First-principles data

crystal	theory	E_form [eV/atom]	lab value
1T-FeI2	r2SCAN, corrected for spin-orbit coupling	-0.3	formation enthalpy = -0.363 eV/atom (298 K)